DFT results

When Cu2HgGeTe2S2 [Fmm2, orthorhombic] is calculated with DFT (r2SCAN), the reflectivity at 589 nm is 32.78 %, the n at 589 nm is 3.153, the imaginary refractive index (589 nm) is 1.231, the n at 193 nm is 1.934 and the imaginary refractive index (193 nm) is 1.908. We ran DFT-PBEsol on the Al_{Ge} defect in a sheet of SnGeTe3 (site fraction 1/6) (remark: doubtful: the average over energy may be far from the value at the Fermi level itself, and can even change the other way) and found that its D(E) averaged from about 0.4 eV below to about 0.4 eV above EF is 0.387 states/eV per atom. We ran HSE12s on a (100)-oriented sodium chromate surface [I-42m, tetragonal] (5.5 Å thick) and found that its theoretical lowest direct bandgap is 4.962 eV. We ran DFT-PBEsol on the Sb_{Sn} defect (site 1 of 3) in Pb4Sn3S5Se2 [Cm, monoclinic] (site fraction 1/9) and found that its energy of substitution is 0.96 eV. When Ag2HgGeTeS3 [P1, triclinic] is calculated with evGW@r2SCAN, the theoretical energy gap is 1.29 eV. When Ni3PdPt4Sn4 [Cm, monoclinic] is calculated with PET-OMat-S (machine-learned potential), the shear modulus (VRH average) is 35.41 GPa, the modulus of elasticity (Hill average) is 96.72 GPa, the highest Γ-point phonon frequency of the simulation cell is 223.0 1/cm, the νH is 0.366, the speed of sound (longitudinal, polycrystalline) is 3.630 km s⁻¹ and the vt (polycrystal) is 1.671 km s⁻¹. When a (11-20)-oriented CoAg3Al3 surface [R3m, rhombohedral] (5.7 Å thick) is calculated with DFT (r2SCAN), the WF is 4.34 eV. When the Hf_{Y} defect in Y2Pd6P3 [P31m, trigonal] (site fraction 1/6) is calculated with PET-OMAD-S (machine-learned potential), the energy of substitution is 1.47 eV. When the B_{N} defect in TaMoN [P4/nmm, tetragonal] (site fraction 1/8) is calculated with hybrid DFT (HSE06), the D(E) averaged from about 0.4 eV below to about 0.4 eV above EF is 0.207 states/eV per atom. When a (001)-oriented Ir2In5 surface [C2/c, monoclinic] (3.8 Å thick) is calculated with DFT-PBEsol, the WF is 4.05 eV. When CsCuAs [C2/m, monoclinic] is calculated with GAM, the D(E) averaged from about 0.4 eV below to about 0.4 eV above EF is 0.633 states/eV per atom. We ran hybrid DFT (HSE06) on the (100) surface of CaLa2ThN4 [I4/mmm] (5.1 Å film) and found that its VBM depth below vacuum is 3.03 eV. When a two-dimensional (2D) nanosheet of NbCo2Te3 [P21/m, monoclinic] (2 layers thick) is calculated with hybrid DFT (HSE06), the magnetization M is 0.50 Bohr magnetons per atom. In experiments on undoped FeSi2 (Cmce), the band gap is 0.88 eV (thermal gap extrapolated to 0 K, intrinsic resistivity). When the Sn_{Si} defect (site 1 of 2) in orthorhombic iron disilicide (site fraction 1/16) is calculated with DFT-PBEsol, the theoretical largest energy gap near the Fermi level is 0.559 eV and the theoretical HOMO-LUMO energy gap ΔEHL is 0.559 eV. We ran DFT-PBEsol on a (001)-oriented HfGe surface [Fm-3m, cubic] (10.7 Å thick) and found that its surface energy per unit area is 1.04 J m⁻². When a (010)-oriented SrIrCuO5 surface [C2/c, monoclinic] (9.4 Å thick) is calculated with DFT-PBEsol, the magnetization M is 0.00 Bohr magnetons per atom.